DFT results

Formula & Space group & System & Theory & Result \\
\hline
Ba$_{2}$AuCu & R3m, no. 160 & - & r2SCAN+D4 & formation energy -0.35 eV/atom \\
GdPd$_{2}$O$_{4}$ & I4$_{1}$/a, no. 88 & neutral C$_\text{i}$ center, simulation box of 28 atoms & DFT (r2SCAN) & density of states within about 0.4 eV of the Fermi level 0.199 states/eV per atom; spin polarisation near the Fermi level -3.78 %; net spin moment of the cell 28.03 μB; largest spin moment on one atom 6.923 μB \\
TiPdNiAl & F$\bar{4}$3m, no. 216 & neutral v$_\text{Ti}$ center, simulation box of 32 atoms & hybrid DFT (HSE06) & density of states within about 0.4 eV of the Fermi level 0.443 states/eV per atom \\
Al$_{5}$P$_{2}$As$_{3}$(100) slab & C2, no. 5 & film 4.4 angstroms in thickness & vdW-DF-cx & ionization energy 4.86 eV \\